Computed values

| Crystal | Case | Theory | Remark | Adsorbate binding energy E$_{b}$ (more negative = stronger binding) [eV] |
|---|---|---|---|---|
| H$_{2}$O/a-SiO$_{2}$ (4.1 F nm⁻²) | molecular adsorption, coverage 0.69 nm⁻² | HSE06-D3//r2SCAN+rVV10 | not checked against measurements; one small patch, and a learned potential made the glass; the surface is metastable, as it has a lower form | -0.33 |